| compound | case | theory | remark | result |
|---|---|---|---|---|
| reaction IrH(PF3)3(g) + e⁻ → IrH(PF3)2⁻(g) + PF3(g) | - | ωB97M-V//ωB97X-D3(BJ) | not checked against measurements | Eth (thermochemical, 0 K) 0.05 eV |
| low-density a-InGaZnO4 (ρ = 5.24 g/cm³) | Ga atom (bonded to 4 O; to 5 O without the defect; 2.88 Å from the defect) at interstitial H (charge +1; as a hydroxyl; nearest metals Zn at 2.5 Å, Zn at 2.5 Å, In at 2.8 Å, In at 2.8 Å and Ga at 2.9 Å) | r2SCAN | not checked against measurements; a learned potential made the glass; includes a lasting rearrangement of the glass; without the cell's charged background, about 0.2 eV higher per unit of positive charge; with the core hole its sign may differ | initial-state Ga 1s core-level binding energy shift relative to the Ga average in the defect-free film 0.47 eV; initial-state gallium 1s core-electron binding energy minus that of the same atom without the defect 0.01 eV |
| (OH + H)/Si0.5Ge0.5(100) (one Si–OH and one Ge–H per dimer, alternate sides of the row) | etch step (*Ge)(*GeH)(*Si)Si(OH) + HF(g) → (*Ge)(*GeH)SiF(OH) + *SiH (HF breaking the Si-Si back bond), central Si, starting bonds to O/Si/Ge/Ge = 1.66/2.36/2.40/2.47 Å, dissociation of the 2.36 Å bond, 1.22 nm² per cell | r2SCAN+rVV10 | this method missed its lab check on barriers; one random arrangement of the alloy | E(TS) − E(adsorbed reactants) 1.74 eV; barrier height relative to the separated reactants 1.01 eV; backward barrier 2.06 eV |
| the gas-phase dissociative electron attachment e⁻ + LaMe2(OH) → LaMe2⁻ + OH | - | CCSD(T)//ωB97X-D3(BJ) | not checked against measurements | Eth (thermochemical, 0 K) 4.33 eV |
| the reaction MoNF3* + H* → MoNF2* + HF* on Mo/N-terminated β-Mo2N(001) | - | RPBE//rev-vdW-DF2 | - | reaction barrier referenced to the separately adsorbed reactants 2.14 eV |
| monoclinic (P21/c) ZrO2 with Mg on 3.12% of the cation sites and compensating vacancies on 1.56% of the O sites | clamped to the polar phase's (001) plane at +2% biaxial strain, in its own lowest orientation, one quasi-random Zr31MgO63 cell | r2SCAN+rVV10 | - | volume per cation site 35.18 Å³; average in-plane normal stress, (σ1 + σ2)/2, tension positive 0.2 GPa |
| monoclinic (P21/c) HfO2 with Gd on 6.25% and Si on 3.12% of cation sites and compensating vacancies on 1.56% of O sites | fully relaxed Hf29Gd2SiO63 supercell, one special quasi-random structure | HSE06 on r2SCAN+rVV10 geometries | not checked against measurements; 4f levels left out | calculated bandgap energy (counting any defect levels) 5.59 eV |
| β-Si3N4 | silicon vacancy defect, charge -4, atom: N with 2 Si at 1.58 to 1.59 Å, 1.6 Å from the defect | r2SCAN | - | ground-state q_Bader(N) -2.22 e; change in N Bader charge relative to the perfect crystal 0.09 e |